DFT results

* Sn2GeTe3 in P-3m1, +2.4% uniaxial strain along [1-100], other dimensions held: PBE mean NN distance 3.121 Å, shortest Te–neighbor distance in the first coordination shell 3.050 Å, first-shell Te bond distance (max.) 3.230 Å
* orthorhombic BiGaNi2 in Pmn21, orthorhombic, (001) in-plane biaxial strain of +1.6%, no out-of-plane cell relaxation: PBE mean NN distance 2.555 Å, shortest Ni–neighbor distance in the first coordination shell 2.467 Å, first-shell Ni bond distance (max.) 3.098 Å
* orthorhombic Mo5N8Ti3 in Pmm2, orthorhombic, ε = +3% along [001], all other strain components zero: r²SCAN mean NN distance 2.161 Å, shortest Ti–neighbor distance in the first coordination shell 2.163 Å, first-shell Ti bond distance (max.) 2.240 Å
* tetragonal BaCaO6SnTi in I-4, tetragonal, at the lattice parameters of BaSrTiSnO6: PBEsol mean NN distance 2.111 Å, average of the 12 shortest interatomic distances from the Ca site 2.841 Å
* monoclinic BiGe2SbTe5 in Cm, monoclinic, (001) in-plane biaxial strain of -2.25%, no out-of-plane cell relaxation: r²SCAN mean NN distance 2.807 Å, shortest Ge–neighbor distance in the first coordination shell 2.726 Å, first-shell Ge bond distance (max.) 3.322 Å
* monoclinic ordered Ta0.5Nb0.5W in P2/m, monoclinic, ε = +3% along [010], all other strain components zero: PBE mean NN distance 2.805 Å, shortest Ta–neighbor distance in the first coordination shell 2.810 Å, first-shell Ta bond distance (max.) 2.857 Å
* tetragonal O6PbSrTi2 in P4/mmm, tetragonal, at the lattice parameters of BaSrTi2O6: PBE mean NN distance 2.153 Å, average of the 12 shortest interatomic distances from the Pb site 2.839 Å
* trigonal Au2CuIn3Sn6 in P-3m1, trigonal, at the lattice parameters of Pd3Au2CuSn6: PBE mean NN distance 2.707 Å, average of the 8 shortest interatomic distances from the In site 2.889 Å